Computed values

Cu₂Co (Fm3̄m) by DFT (PBEsol) -> DOS near EF (about ±0.2 eV) 1.735 states/eV per atom, Fermi velocity averaged over the Fermi surface 1.563 10⁵ m/s, electron spin polarization in an energy window around EF -77.94 %, maximum site-projected spin moment 1.467 μB
RuCoAl2 (P4/mmm), -1% uniaxial strain along [110] by DFT-LDA -> DOS near EF (about ±0.2 eV) 0.578 states/eV per atom, Fermi velocity averaged over the Fermi surface 4.136 10⁵ m/s